First-principles data

Q: What does r2SCAN+rVV10 give for CuSn3O4 in P4mm (at 3 GPa)?
A: The cell parameter a is 3.778 Å, the length of lattice vector c is 8.505 Å, the mass per unit volume is 6.617 g/cm3, the mean nearest-neighbour distance is 2.103 Å, the d_min(O–first shell) is 1.928 Å and the maximum first-shell O–neighbour separation r_max is 2.223 Å.

Task: estimate the PBE result for Rb2SnClI5 in I4mm (at 2 GPa).
Answer: atomic volume 38.4 Å³ per atom

Task: estimate the PBE result for monoclinic O8SiTi3 in C2/m.
Answer: atomic volume 10.0 Å³ per atom

Task: estimate the PET-OMat-S (machine-learned potential) result for Li2AgAl in Fm-3m.
Answer: E_f -0.17 eV/atom

Task: estimate the LDA result for Hf3ZrCN3 in Pmm2 (remark: doubtful: it includes the strain energy of another functional's geometry).
Answer: E_f -1.92 eV/atom

Task: estimate the PBE+D3(BJ) result for LiBSe2 in R3m.
Answer: E_f -0.33 eV/atom

Q: What does r²SCAN give for tetragonal K2MoO6Ti in P4/mmm?
A: The atomic volume is 12.1 Å³ per atom.

Q: What does MACE-MPA-0 (machine-learned potential) give for rhombohedral O6Pb2SnZr in R3m?
A: The relative total energy (Pmm2 phase taken as zero) is -20.81 meV per atom.

Q: What does PBE give for L12 FeNi3 in Pm-3m ([001] axis strained uniaxially by +0.5%)?
A: The net magnetic moment μ is 1.17 μB/atom.
As measured, unstrained FeNi3 (Cu3Au type, Pm-3m) has a saturation moment per atom of 1.2 μB (ordered, approximate).

Task: estimate the mBJ result for rhombohedral F2H2InLi in R3m (keeping the YLiH2F2 lattice).
Answer: theoretical minimum direct band gap 5.522 eV

Task: estimate the LDA result for InB5N6 in P-6m2 (remark: doubtful: it includes the strain energy of another functional's geometry).
Answer: E_f 0.02 eV/atom

Task: estimate the PBEsol result for monoclinic Fe5Ni3Pt2 in P2/m (under 4 GPa pressure).
Answer: maximum first-shell Fe–neighbour separation r_max 2.674 Å and volume change -1.730 %